DFT results

DFT-r2SCAN run on ZrNb5C4N2 (C2/m), spin polarization neglected finished: volume per atom = 11.4 Å^3/atom
HSE06+D3 run on (NSF3)15(PSF3) (Cm) finished: mass per unit volume = 2.15 g/cm³, formation energy ΔE_cp relative to the most competing phases = 545 meV per atom
DFT-HSE06 run on defect chalcopyrite HgGa2Se4 (I-4) finished: calculated minimum direct band gap = 1.77 eV; vs lab value: smallest direct gap 1.95 eV (thiogallate, 300 K, optical)
DFT-r2SCAN run on Mg4PdGa (F-43m), (3 1 1) surface plane finished: specific surface energy = 0.98 J/m2
DFT-r2SCAN run on AlB2-type YB2 (P6/mmm), (11-21) surface plane finished: work function = 2.49 eV
DFT-r2SCAN run on PdGeSb (P21/c) finished: calculated energy gap = 0.00 eV
r2SCAN+U run on Ca2BiCrO6 (P21/c) finished: mass per unit volume = 5.97 g/cm³, formation energy ΔE_cp relative to the most competing phases = 79 meV per atom
DFT-HSE06 run on InP finished: calculated minimum direct band gap = 1.35 eV, calculated E_g^SOC = 1.32 eV; vs lab value: band gap 1.3 eV (p-type), band gap 1.34 eV (zinc blende, 300 K)
DFT-r2SCAN run on CaAg2Bi2 (Cmcm) finished: mass per unit volume = 8.75 g/cm³, formation energy ΔE_cp relative to the most competing phases = 57 meV per atom, cohesive energy E_c = 2.81 eV per atom, DOS at the Fermi level = 0.45 per eV per atom
a hydrogen-like model (on r2SCAN's band mass) run on Ag3SbS4 (Pmn21), V_Ag (remark: a hydrogen-like estimate) finished: acceptor ionisation energy (E_A − E_V) = 0.09 eV, depth of the defect's deepest level from the nearer band edge = 0.09 eV
DFT-r2SCAN run on ZrRh2Au (P4/mmm) finished: mass per unit volume = 12.83 g/cm³, formation energy ΔE_cp relative to the most competing phases = -36 meV per atom, cohesive energy E_c = 5.72 eV per atom, DOS at the Fermi level = 0.72 per eV per atom
DFT-r2SCAN run on CdAsP (Pna21) finished: bulk modulus = 56 GPa
DFT-r2SCAN run on Y4Ga2O9 (P21/c), (2 0 -1) surface plane finished: E_vac − E_VBM = 5.51 eV
DFT-HSE06 run on Ca7CdNb16O32 (Cm), carriers: electrons finished: minimum eigenvalue of the electron effective mass tensor at the HSE06 level = 2.86 m_e, m_e* (HSE06, heaviest direction) = 5.13 m_e, assured conduction-band density of states effective mass at the HSE06 level = 2.95 m_e, HSE06 conduction-band complexity factor = 1, assured N_v*K* for electrons (HSE06) = 1, smallest HSE06-calculated vertical energy difference between the electron band and the next band near the CB edge = 0.55 eV
DFT-r2SCAN run on Zr2NbC2 (C2/m) finished: volume per atom = 14.9 Å^3/atom
r2SCAN+rVV10 run on ordered Mg0.6Hg0.4Se (Cmc21) finished: mass per unit volume = 5.32 g/cm³, formation energy ΔE_cp relative to the most competing phases = 31 meV per atom, cohesive energy E_c = 2.99 eV per atom